1. monoclinic Sr₂H₃B₅O₁₁ [No. 5]: r2SCAN shifted to the HSE06 gap direct-transition absorption onset at α = 1 × 10⁴ cm⁻¹ 7.57 eV, calculated onset–gap separation (E_onset − E_gap) 0.20 eV, direct-transition absorption onset at α = 10 × 10⁴ cm⁻¹ 8.58 eV, direct absorption coefficient at 589 nm 0.00 per μm, ideal solar cell efficiency for a 0.5 μm thick absorber with direct absorption only 0.0 %
2. monoclinic MgF₂·2H₂O [No. 12]: r2SCAN+rVV10 shifted to the HSE06 gap direct-transition absorption onset at α = 1 × 10⁴ cm⁻¹ 7.75 eV, calculated onset–gap separation (E_onset − E_gap) 0.05 eV, direct-transition absorption onset at α = 10 × 10⁴ cm⁻¹ 9.54 eV, direct absorption coefficient at 589 nm 0.00 per μm, ideal solar cell efficiency for a 0.5 μm thick absorber with direct absorption only 0.0 %
3. MnPO4·H2O [C2/c]: r2SCAN+U shifted to the HSE06 gap direct-transition absorption onset at α = 1 × 10⁴ cm⁻¹ 3.93 eV, calculated onset–gap separation (E_onset − E_gap) 0.10 eV, direct-transition absorption onset at α = 10 × 10⁴ cm⁻¹ 4.61 eV, direct absorption coefficient at 589 nm 0.00 per μm, ideal solar cell efficiency for a 0.5 μm thick absorber with direct absorption only 0.1 %
4. monoclinic AmRa₂F₈ [No. 12]: r2SCAN shifted to the HSE06 gap direct-transition absorption onset at α = 1 × 10⁴ cm⁻¹ 3.89 eV, calculated onset–gap separation (E_onset − E_gap) 0.43 eV, direct-transition absorption onset at α = 10 × 10⁴ cm⁻¹ 7.06 eV, direct absorption coefficient at 589 nm 0.00 per μm, ideal solar cell efficiency for a 0.5 μm thick absorber with direct absorption only 0.1 %